DFT-PBEsol gives CaBi2NbO6 (R3) a mean density of states in a window of roughly ±0.2 eV centred on EF of 0.218 states/eV per atom.
DFT (LDA) gives NiCu5 (Cmmm) (at 2.5 GPa) a mean density of states in a window of roughly ±0.2 eV centred on EF of 0.369 states/eV per atom.